First-principles data

| crystal | system | method | remark | isotropic ¹⁴N hfcc [MHz] | ¹⁴N dipolar HFCC A_dip (A∥ = A_iso + 2A_dip) [MHz] |
|---|---|---|---|---|---|
| wurtzite AlN | Hf_Al–Hf_Al center, charge -1, spin 1/2, about Cs symmetry, nucleus: N with 2 Al at 1.77 to 1.83 Å and 2 Hf at 2.09 Å, 2.09 Å from the atom with the most spin | r2SCAN on HSE06 geometries | in a test radical the isotropic part was over 25% off the all-electron value | 4.79 | 2.01 |